* Co₂PtSi₆(10-10) surface (space group P-3m1), 6.6 Å film: GGA-PBEsol DOS within ~0.2 eV of EF 0.501 states/eV per atom
* GaSc₃O₆ (space group R-3), substitutional Cd impurity at the Sc site (Cd_Sc) (site 1 of 2), 1 in 12: GGA-PBE ΔE_sub 8.1 eV